Simulation summary

Crystal & System & Theory & Remark & Result \\
\hline
bare TiN(100) & tricarbonyl(trimethylenemethane)ruthenium adsorbed on a full inhibitor layer of octylphosphonic acid (bound by OctPO3H2 → PC8H18O3* + ½ H2; 5.0 per nm²), less one molecule per cell,, 1.78 nm² cell, gas at 10 Pa & transition-state theory on rev-vdW-DF2//r2SCAN+rVV10 & not checked against measurements; its electronic state is in doubt; with estimated vibrations & log10 of the equilibrium fractional coverage by the intact molecule, ignoring reactions (250 °C) -10.2 \\
amorphous Si3N4 with 4.3 NH2 and 4.3 NH per nm², carrying the product of Ru(PhEt)(Et-chd) → Ru(PhEt)* + Et-chd & H2 adsorbed, surface cell area 1.16 nm², p = 10 Pa & transition-state theory on HSE06-D3(BJ)//r2SCAN+rVV10 & not checked against measurements; includes a rearrangement of the surface; one patch of a glass that a learned potential made; the precursor's own reaction is doubtful; the reference surface relaxed to a lower form; the slab has a lower form & log10 of the equilibrium fractional coverage by the intact molecule, ignoring reactions (250 °C) -6.2 \\
bare W(110) & reaction [C5H4N]* + Ru(tmm)(CO)3 → [C5H4N]Ru(tmm)(CO)2* + CO (Ru(tmm)(CO)3 = tricarbonyl(trimethylenemethane)ruthenium) at a full inhibitor layer of pyridine (bound by pyridine → C5H4N* + ½ H2; 4.7 per nm²), 1.48 nm² cell, gas at 10 Pa & transition-state theory on rev-vdW-DF2//r2SCAN+rVV10 & not checked against measurements; from a constrained structure, not a true saddle; other bonds change too; the final products' energy is unknown; with estimated vibrations & log10 of the net rate per site in s⁻¹, ignoring competing reactions (150 °C) -32.9 \\
clean Cu(111) surface & reaction [C4H7O2]* + HfCp(NMe2)3 → NMe2* + [C4H7O2]Hf(C5H5)(NMe2)2* (HfCp(NMe2)3 = (cyclopentadienyl)tris(dimethylamido)hafnium) at a full inhibitor layer of butanoic acid (bound by nPrCOOH → C4H7O2* + ½ H2; 6.1 per nm²), less one molecule per cell,, surface cell area 1.48 nm², p = 10 Pa & transition-state theory on rev-vdW-DF2//r2SCAN+rVV10 & not checked against measurements; a structure isn't fully relaxed; a surface atom is drawn up, over an unknown barrier; from a constrained structure, not a true saddle; the final products' energy is unknown; with estimated vibrations & log10 of the net rate per site in s⁻¹, ignoring competing reactions (150 °C) -43.7; log10 of the net rate per site in s⁻¹, ignoring competing reactions (250 °C) -35.8; log10 of the net rate per site in s⁻¹, ignoring competing reactions (350 °C) -30.5 \\
clean Ru(0001) surface & reaction [C8H20NSi]* + Hf(NMe2)4 → NMe2* + [C8H20NSi]Hf(NMe2)3* (Hf(NMe2)4 = tetrakis(dimethylamido)hafnium) at a full inhibitor layer of butyl(dimethylamino)dimethylsilane (bound by SiMe2(nBu)(NMe2) → SiC8H20N* + ½ H2; 1.9 per nm²), less one molecule per cell,, surface cell area 1.57 nm² & rev-vdW-DF2//r2SCAN+rVV10 & not checked against measurements; from a constrained structure, not a true saddle & transition-state energy (relative to the separated reactants) 0.70 eV; activation barrier (from the adsorbed state) 2.46 eV \\
OH-terminated disordered RuO$_{2}$ layer on Ru(0001) at 3.8 OH/nm², modelling native ruthenium oxide & (cyclopentadienyl)trimethoxohafnium adsorbed, surface cell area 1.57 nm² & transition-state theory on optB88-vdW//r2SCAN+rVV10 & not checked against measurements; includes a change of the surface's moments; includes a rearrangement of the surface; its electronic state is in doubt; one patch of a glass that a learned potential made & Arrhenius activation energy of molecular desorption (250 °C) 2.22 eV; log10 of the rate constant of molecular desorption in s⁻¹ (150 °C) -3.4; log10 of the rate constant of molecular desorption in s⁻¹ (250 °C) 1.7; log10 of the rate constant of molecular desorption in s⁻¹ (350 °C) 5.1; log10 of the rate constant of molecular desorption in s⁻¹ (450 °C) 7.6 \\
amorphous TiO$_{2}$ surface with 4.1 OH groups per nm² after tetrakis(dimethylamido)molybdenum reacts with O-H* to form O-Mo(NMe2)3* and release dimethylamine & reaction Mo(NMe2)3* + H2 → MoH(NMe2)2* + HNMe2, surface cell area 1.46 nm², p = 10 Pa & transition-state theory on optB88-vdW//r2SCAN+rVV10 & not checked against measurements; a lower path may exist; its electronic state is in doubt; one patch of a glass that a learned potential made; the precursor's own reaction is doubtful; the product can fall back, so it assumes a further step that takes 1 s & log10 of the net rate per site in s⁻¹, ignoring competing reactions (150 °C) -13.4; log10 of the net rate per site in s⁻¹, ignoring competing reactions (250 °C) -10.2; log10 of the net rate per site in s⁻¹, ignoring competing reactions (350 °C) -7.5; log10 of the net rate per site in s⁻¹, ignoring competing reactions (450 °C) -5.6 \\
Mo(110), with half a layer of O in threefold hollows (2×1) & reaction MoO2Cl2 → MoOCl2* + O* at a full inhibitor layer of aniline (bound by aniline → C6H6N* + ½ H2; 3.9 per nm²), 1.82 nm² cell & r2SCAN+rVV10 & not checked against measurements & reaction energy (from the separated reactants to the adsorbed products) -0.50 eV \\
4H-SiC(0001), with one OH on each top Si atom & reaction O-H* + HfCp(NMe2)3 → O-Hf(C5H5)(NMe2)2* + HNMe2 (HfCp(NMe2)3 = (cyclopentadienyl)tris(dimethylamido)hafnium), 0.98 nm² cell & HSE06-D3(BJ)//r2SCAN+rVV10 & not checked against measurements; on the hexagonally stacked one of this polytype's two terraces & reaction energy (from the separated reactants to the separated products) -0.93 eV; reaction energy (from the separated reactants to the separated products, with the surface annealed) -1.06 eV \\
(0001) facet of hexagonal La$_{2}$O$_{3}$ bearing 10.0 hydroxyl (OH) groups per square nanometer & reaction [C6H5N]H* + Hf(NMe2)4 → [C6H5N]Hf(NMe2)3* + HNMe2 (Hf(NMe2)4 = tetrakis(dimethylamido)hafnium) at a full inhibitor layer of aniline (bound by aniline + OH* → C6H6N* + H2O; 3.3 per nm²), surface cell area 1.20 nm² & HSE06-D3(BJ)//r2SCAN+rVV10 & not checked against measurements; a higher saddle may lie on the way; an unconfirmed saddle; other bonds change too; the slab has a lower form; the surface has many forms, and lower ones may exist; the true top may be higher & transition-state energy (relative to the separated reactants) 0.90 eV; activation barrier (from the adsorbed state) 1.75 eV \\
ZnO(0001) (wurtzite, hydroxylated, bridging OH 5.6/nm²) & MoO2Cl2 adsorbed on a full inhibitor layer of aniline (bound by aniline + OH* → C6H6N* + H2O; 4.9 per nm²), less one molecule per cell,, surface cell area 1.44 nm² & r2SCAN+rVV10 & the polar slab has an unscreened field & shortest distance from the molecule's Cl to an inhibitor's H 2.32 Å; shortest distance from the molecule's Cl to the surface's Zn 2.48 Å; shortest distance from the molecule's Mo to the surface's O 2.07 Å; height of the precursor's Mo above the undisturbed layer's top heavy atom -1.6 Å; net Bader charge of the adsorbed molecule -0.20 e \\
hydroxylated monoclinic ZrO2(-111), with 4.5 bridging OH per nm², carrying the product of O-H* + RuCpEt(CO)2 → O-RuEt(CO)2* + CpH & reaction RuEt(CO)2* + H2 → RuH(CO)2* + C2H6, surface cell area 1.33 nm², p = 10 Pa & transition-state theory on optB88-vdW//r2SCAN+rVV10 & not checked against measurements; a higher saddle may lie on the way; the reference surface relaxed to a lower form & log10 of the net rate per site in s⁻¹, ignoring competing reactions (150 °C) -6.4; log10 of the net rate per site in s⁻¹, ignoring competing reactions (250 °C) -4.8; log10 of the net rate per site in s⁻¹, ignoring competing reactions (350 °C) -3.7; log10 of the net rate per site in s⁻¹, ignoring competing reactions (450 °C) -2.9 \\
amorphous HfO$_{2}$ surface with an OH density of 6.7 nm⁻² & reaction O-H* + HfCl4 → O-HfCl3* + HCl at a full inhibitor layer of benzoic acid (bound by PhCOOH + OH* → C7H5O2* + H2O; 5.0 per nm²), less one molecule per cell,, surface cell area 1.19 nm², p = 10 Pa & transition-state theory on rev-vdW-DF2//r2SCAN+rVV10 & not checked against measurements; a higher saddle may lie on the way; a surface atom is drawn up, over an unknown barrier; an unconfirmed saddle; one patch of a glass that a learned potential made; the inhibitors move aside, over an unknown barrier; with estimated vibrations & log10 of the net rate per site in s⁻¹, ignoring competing reactions (150 °C) -6.5; log10 of the net rate per site in s⁻¹, ignoring competing reactions (250 °C) -5.4; log10 of the net rate per site in s⁻¹, ignoring competing reactions (350 °C) -4.6 \\
(2×1)-reconstructed Si$_{0.5}$Ge$_{0.5}$(100) with each dimer atom capped by one H & reaction Ge-H* + RuO4 → Ge-(RuO4·H)*, surface cell area 1.22 nm² & optB88-vdW//r2SCAN+rVV10 & r2SCAN+rVV10 missed its lab check on barriers; one random arrangement of the alloy & transition-state energy (relative to the separated reactants) -0.44 eV \\
amorphous SiO$_{2}$ surface with an OH density of 4.1 nm⁻² & reaction Mo(CO)6 → Mo(CO)5* + CO at a full inhibitor layer of octylphosphonic acid (bound by OctPO3H2 + OH* → PC8H18O3* + H2O; 4.1 per nm²), surface cell area 1.45 nm², p = 10 Pa & transition-state theory on ωB97M-V//r2SCAN+rVV10 & not checked against measurements; from a constrained structure, not a true saddle; one patch of a glass that a learned potential made; the slab has a lower form; with estimated vibrations & log10 of the rate constant of the reaction from the adsorbed state in s⁻¹ (250 °C) -45.1 \\
a-MoO$_{3}$ with 4.1 OH/nm² (Mo native oxide model) & reaction Ru(EtCp)2 → C14H17Ru* + H* (by C-H scission; Ru(EtCp)2 = bis(ethylcyclopentadienyl)ruthenium) at a full inhibitor layer of 3-hexyne (bound by hexyne + H* → C6H11*; 2.7 per nm²), surface cell area 1.46 nm², p = 10 Pa & transition-state theory on optB88-vdW//r2SCAN+rVV10 & not checked against measurements; a higher saddle may lie on the way; its electronic state is in doubt; no saddle was found; one patch of a glass that a learned potential made; the products lie above the transition state; with estimated vibrations & log10 of the forward rate per site in s⁻¹, ignoring the reverse reaction (250 °C) 0.6 \\
amorphous Al$_{2}$O$_{3}$ surface with an OH density of 7.2 nm⁻² & reaction O-H* + MoCl5 → O-MoCl4* + HCl at a full inhibitor layer of benzoic acid (bound by PhCOOH + OH* → C7H5O2* + H2O; 4.5 per nm²), less one molecule per cell,, surface cell area 1.11 nm² & r2SCAN+rVV10 & an unconfirmed saddle; one patch of a glass that a learned potential made; other bonds change too; the slab has a lower form & reacting H-Cl distance at the transition state 1.48 Å; reacting Mo-O distance at the transition state 1.85 Å; reacting O-H distance at the transition state 1.33 Å; reacting Mo-Cl distance at the transition state 2.69 Å \\
clean Pt(111) surface & reaction [C4H10O3P]* + Ru(tmm)(CO)3 → [C4H10O3P]Ru(tmm)(CO)2* + CO (Ru(tmm)(CO)3 = tricarbonyl(trimethylenemethane)ruthenium) at a full inhibitor layer of butylphosphonic acid (bound by BuPO3H2 → PC4H10O3* + ½ H2; 4.8 per nm²), surface cell area 1.67 nm² & optB88-vdW//r2SCAN+rVV10 & not checked against measurements & reaction energy (from the separated reactants to the adsorbed products) 0.95 eV; reaction energy (from the separated reactants to the separated products) 0.97 eV \\